DFT results

initially bare 4H-SiC(11-20), after adsorbing 1.9 Cl per nm², 1.07 nm² cell | r2SCAN+rVV10 (remark: from a provisional projection) | bond-averaged Cl-Si ICOHP for added Cl atoms with Si coordination number 1 -7.51 eV | ICOBI-derived mean bond order of Cl–Si bonds formed by added Cl having 1 Si in the first coordination shell 0.87